PET-OMAD-S (machine-learned potential) gives Mg5Pd4Pt in P4/mmm a mean atomic volume of 15.5 Å^3/atom.
GGA-PBEsol gives Pd4Pt2Cu2Ru in Imm2 a mean atomic volume of 14.0 Å^3/atom.
r²SCAN-L predicts that RuScZr in Pmmm has a mean atomic volume of 19.2 Å^3/atom.
PET-MAD-S 1.6 (machine-learned potential) gives LiCuS in Cmcm a mean atomic volume of 14.7 Å^3/atom.
GGA-PBEsol gives HgCdTl4Si2S8 in P-42m a mean atomic volume of 23.7 Å^3/atom.
MACE-MPA-0+D3(BJ) (machine-learned potential) gives AgLuBaS3 in Cmcm (+1% biaxial strain in the (001) plane) a mean atomic volume of 23.2 Å^3/atom.
GGA-PBEsol predicts that SiGeC2 in P3m1 (at 4 GPa) has a mean atomic volume of 10.9 Å^3/atom.
SevenNet-0 (machine-learned potential) gives Ti5Co6Nb in Cmmm (at 2 GPa) a mean atomic volume of 13.3 Å^3/atom.
rev-vdW-DF2 predicts that CoAsO4 in Pnc2 has a mean atomic volume of 9.0 Å^3/atom.
HSE predicts that Al2In2PAs3 in Cmm2 (+3% biaxial strain in the (001) plane) has a mean atomic volume of 25.4 Å^3/atom.
MACE-MPA-0 (machine-learned potential) predicts that Zr3Mg5 in I4/mmm (-3% biaxial strain in the (001) plane) has a mean atomic volume of 21.7 Å^3/atom.
optB88-vdW predicts that TiPt6Sn in P4/mmm has a mean atomic volume of 16.2 Å^3/atom.